First-principles data

* one Ga adatom on bare c-TaN(100) (distorted): r2SCAN+rVV10 (remark: this method missed its lab check on barriers; the slab's magnetism may be an artefact; a soft, vacancy-free slab, unlike the real crystal) hopping diffusion barrier in the easiest direction 0.457 eV, hopping diffusion barrier in the second easiest direction 0.562 eV
* Ge/Ni(111) (single adatom): RPBE (remark: the same calculation in r2SCAN+rVV10 missed its lab check on barriers) hopping diffusion barrier in the easiest direction 0.088 eV
* single Ta adatom on clean NiSi(010) (Pnma setting with b as the shortest axis): rev-vdW-DF2 (remark: the same calculation in r2SCAN+rVV10 missed its lab check on barriers; the adatom is only metastable, as it can enter the surface; the adatom is metastable, as it's lower once it enters or rearranges the surface; it may sink or react before it hops; probably depends on the cell's size; the thin slab distorts; the surface is metastable, as it has a lower form) hopping diffusion barrier in the easiest direction 0.626 eV, hopping diffusion barrier in the second easiest direction 2.200 eV
* isolated Pd adatom on NH-terminated TiN(111) (1 ML NH on the sites of the next N layer): rev-vdW-DF2 (remark: the same calculation in r2SCAN+rVV10 missed its lab check on barriers; an idealized termination) hopping diffusion barrier in the easiest direction 0.073 eV
* single adsorbed silver atom on (111)-oriented aluminum strained 3% in biaxial tension: r2SCAN+rVV10 (remark: not checked against measurements) hopping diffusion barrier in the easiest direction 0.068 eV, barrier for exchange with a surface atom 0.516 eV
* isolated Co adatom on Ru(0001) with 25% Pd in the top layer: r2SCAN+rVV10 (remark: not checked against measurements; the added element's arrangement is assumed) hopping diffusion barrier in the easiest direction 0.494 eV
* Ti_1 on monolayer MoTe2: HSE06//r2SCAN+rVV10 (remark: the same calculation in r2SCAN+rVV10 missed its lab check on barriers) hopping diffusion barrier in the easiest direction 0.414 eV
* Mn_1 on monolayer MoSe2: r2SCAN+rVV10 (remark: this method missed its lab check on barriers) hopping diffusion barrier in the easiest direction 0.216 eV
* Sn/Au(111) (single adatom): r2SCAN+rVV10 (remark: this method missed its lab check on barriers) hopping diffusion barrier in the easiest direction 0.122 eV, barrier for exchange with a surface atom 0.716 eV
* single Cl adatom on uncoated TiC(100): RPBE (remark: the same calculation in r2SCAN+rVV10 missed its lab check on barriers) hopping diffusion barrier in the easiest direction 0.283 eV
* a single Cr adatom on bare RuAl(110): rev-vdW-DF2 (remark: the same calculation in r2SCAN+rVV10 missed its lab check on barriers) hopping diffusion barrier in the easiest direction 0.775 eV
* a single Pd adatom on bare InP(110): HSE06//r2SCAN+rVV10 (remark: the same calculation in r2SCAN+rVV10 missed its lab check on barriers; the adatom is metastable, as it's lower once it enters or rearranges the surface; it may sink or react before it hops; it lies within the top layers, so is no ordinary adatom) hopping diffusion barrier in the easiest direction 0.150 eV, hopping diffusion barrier in the second easiest direction 0.652 eV
* isolated Ag atom adsorbed on the basal plane of single-layer 1T-PtS2: HSE06//r2SCAN+rVV10 (remark: the same calculation in r2SCAN+rVV10 missed its lab check on barriers; the program warned about an electronic state; may depend on the cell and k-mesh) hopping diffusion barrier in the easiest direction 0.191 eV
* S/Nb(110) (single adatom): r2SCAN+rVV10 (remark: this method missed its lab check on barriers) hopping diffusion barrier in the easiest direction 0.622 eV
* single Ta adatom on Cu(110) with both in-plane lattice constants reduced by 3%: PBEsol (remark: not checked against measurements; the adatom is metastable, as it's lower once it enters or rearranges the surface; the adatom is partly embedded, or the surface buckles under it) hopping diffusion barrier in the easiest direction 0.346 eV, hopping diffusion barrier in the second easiest direction 2.831 eV, barrier for exchange with a surface atom 0.175 eV
* single Al atom adsorbed on Si(111) with a monolayer of F (one atop each top-layer Si atom): HSE06//r2SCAN+rVV10 (remark: the same calculation in r2SCAN+rVV10 missed its lab check on barriers; the program warned about an electronic state; an idealized termination) hopping diffusion barrier in the easiest direction 0.003 eV
* C/Rh(100) (single adatom): RPBE (remark: the same calculation in r2SCAN+rVV10 missed its lab check on barriers) hopping diffusion barrier in the easiest direction 1.332 eV
* single Re atom adsorbed on the pristine β-Mo2N(001) surface: r2SCAN+rVV10 (remark: this method missed its lab check on barriers; the adatom is metastable, as it's lower once it enters or rearranges the surface; functionals disagree on its spin; the slab's magnetism may be an artefact) hopping diffusion barrier in the easiest direction 1.081 eV
* single adsorbed silver atom on (111)-oriented iridium strained 1.5% in biaxial tension: r2SCAN+rVV10 (remark: not checked against measurements; the program warned about an electronic state) hopping diffusion barrier in the easiest direction 0.120 eV
* a single Zn adatom on Zr(0001): r2SCAN+rVV10 (remark: this method missed its lab check on barriers; the slab's magnetism may be an artefact) hopping diffusion barrier in the easiest direction 0.197 eV
* Cl/W(100) (single adatom): PBEsol (remark: the same calculation in r2SCAN+rVV10 missed its lab check on barriers) hopping diffusion barrier in the easiest direction 0.343 eV, hopping diffusion barrier in the second easiest direction 0.417 eV
* Hf/Ag(111) (single adatom): r2SCAN+rVV10 (remark: this method missed its lab check on barriers; functionals disagree on its spin) hopping diffusion barrier in the easiest direction 0.011 eV
* single W atom adsorbed on a pseudomorphic Ag bilayer on Mo(110): RPBE (remark: not checked against measurements; a lower site may have been missed; the adatom is metastable, as it's lower once it enters or rearranges the surface; it may sink or react before it hops; probably depends on the cell's size; the added element's arrangement is assumed) hopping diffusion barrier in the easiest direction 0.150 eV, hopping diffusion barrier in the second easiest direction 0.150 eV
* a single Zn adatom on 4H-SiC(0001), with one H on each top Si atom: r2SCAN+rVV10 (remark: this method missed its lab check on barriers; a barrier under about 0.01 eV isn't resolved) hopping diffusion barrier in the easiest direction 0.003 eV
* V/Hf(0001) (single adatom): RPBE (remark: the same calculation in r2SCAN+rVV10 missed its lab check on barriers; the slab's magnetism may be an artefact) hopping diffusion barrier in the easiest direction 0.034 eV
* a single Si adatom on bare InAs(110): rev-vdW-DF2 (remark: the same calculation in r2SCAN+rVV10 missed its lab check on barriers; the adatom is metastable, as it's lower once it enters or rearranges the surface) hopping diffusion barrier in the easiest direction 0.559 eV, hopping diffusion barrier in the second easiest direction 0.858 eV
* single Pb atom adsorbed on graphene: r2SCAN+rVV10 (remark: this method missed its lab check on barriers) hopping diffusion barrier in the easiest direction 0.012 eV
* Sb/Pt(100) (single adatom): RPBE (remark: the same calculation in r2SCAN+rVV10 missed its lab check on barriers) hopping diffusion barrier in the easiest direction 1.091 eV
* a single Hf adatom on Zn(0001): PBEsol (remark: the same calculation in r2SCAN+rVV10 missed its lab check on barriers) hopping diffusion barrier in the easiest direction 0.821 eV
* Na_1 on monolayer WS2: rev-vdW-DF2 (remark: the same calculation in r2SCAN+rVV10 missed its lab check on barriers) hopping diffusion barrier in the easiest direction 0.054 eV
* a single Ni adatom on bare α-Al2O3(0001): PBEsol (remark: the same calculation in r2SCAN+rVV10 missed its lab check on barriers; functionals disagree on its spin) hopping diffusion barrier in the easiest direction 0.389 eV